Simulation summary

Sr6YAl(BO3)6 in No. 148 by DFT-r2SCAN → high-frequency dielectric constant ε_∞ (r2SCAN) 3.01
Mg3WO6 in No. 148 by DFT-r2SCAN → high-frequency dielectric constant ε_∞ (r2SCAN) 3.81
SbAsSe3 in No. 62 by DFT-r2SCAN → high-frequency dielectric constant ε_∞ (r2SCAN) 17.95
Cu8Ga7BO16 in No. 1 by DFT-r2SCAN → high-frequency dielectric constant ε_∞ (r2SCAN) 5.30
scheelite-type NaDyW2O8 in No. 82 by DFT-r2SCAN → high-frequency dielectric constant ε_∞ (r2SCAN) 3.78
Ga2AlN3 in No. 44 by DFT-r2SCAN → high-frequency dielectric constant ε_∞ (r2SCAN) 5.00
SrYCl5 in No. 15 by DFT-r2SCAN → high-frequency dielectric constant ε_∞ (r2SCAN) 3.40
cubic ThTaN3 by DFT-r2SCAN → high-frequency dielectric constant ε_∞ (r2SCAN) 16.59
Cu2MgSnSe4 in I-4 by DFT-r2SCAN → high-frequency dielectric constant ε_∞ (r2SCAN) 11.27
LiYW2O8 in No. 13 by DFT-r2SCAN → high-frequency dielectric constant ε_∞ (r2SCAN) 4.03
NaCN2H in Pbcm by DFT-r2SCAN → high-frequency dielectric constant ε_∞ (r2SCAN) 2.51
Al2GeTe in No. 122 by DFT-r2SCAN → high-frequency dielectric constant ε_∞ (r2SCAN) 9.94
Ra2HoNbO6 in No. 225 by DFT-r2SCAN → high-frequency dielectric constant ε_∞ (r2SCAN) 4.50
Ag2GeS3 in No. 14 by DFT-r2SCAN → high-frequency dielectric constant ε_∞ (r2SCAN) 6.42
InAsTe in No. 62 by DFT-r2SCAN → high-frequency dielectric constant ε_∞ (r2SCAN) 12.50
YAg3P2S8 in No. 15 by DFT-r2SCAN → high-frequency dielectric constant ε_∞ (r2SCAN) 5.81
HgCd2Te2Se in No. 119 by DFT-r2SCAN → high-frequency dielectric constant ε_∞ (r2SCAN) 9.32
BeZnSn2As4 in No. 82 by DFT-r2SCAN → high-frequency dielectric constant ε_∞ (r2SCAN) 12.39
luzonite-type In0.25Ga0.75P in No. 215 by DFT-r2SCAN → high-frequency dielectric constant ε_∞ (r2SCAN) 9.54
Ba2DySbO6 in Fm-3m by DFT-r2SCAN → high-frequency dielectric constant ε_∞ (r2SCAN) 3.97
BiSc3S6 in No. 11 by DFT-r2SCAN → high-frequency dielectric constant ε_∞ (r2SCAN) 9.18
Al2Te2Se in Imm2 by DFT-r2SCAN → high-frequency dielectric constant ε_∞ (r2SCAN) 6.44
Ca2In2O5 in No. 62 by DFT-r2SCAN → high-frequency dielectric constant ε_∞ (r2SCAN) 3.90
zinc-blende ZnSe in F-43m by DFT-r2SCAN → high-frequency dielectric constant ε_∞ (r2SCAN) 6.40; vs measured: electronic permittivity 5.7
Mg3ZnTe4 in Pmm2 by DFT-r2SCAN → high-frequency dielectric constant ε_∞ (r2SCAN) 5.56
K2GeSe4 in P21/c by DFT-r2SCAN → high-frequency dielectric constant ε_∞ (r2SCAN) 4.71
Cu2InGaTe4 in No. 82 by DFT-r2SCAN → high-frequency dielectric constant ε_∞ (r2SCAN) 11.56
HP3-SiS2 by DFT-r2SCAN → high-frequency dielectric constant ε_∞ (r2SCAN) 4.62
Ba4Au7ScF32 in P1 by DFT-r2SCAN → high-frequency dielectric constant ε_∞ (r2SCAN) 2.50
Sr2SiS4 in P21/m by DFT-r2SCAN → high-frequency dielectric constant ε_∞ (r2SCAN) 4.43
SiAsTe3 in No. 148 by DFT-r2SCAN → high-frequency dielectric constant ε_∞ (r2SCAN) 18.09
RbNaSe2O7 in P-1 by DFT-r2SCAN → high-frequency dielectric constant ε_∞ (r2SCAN) 2.51